Simulation summary

formula, symmetry, theory, calculated VBM–CBM gap [eV]
tetragonal AgLuBa₂O₄, "P4/mmm, No. 123", HSE06, 3.01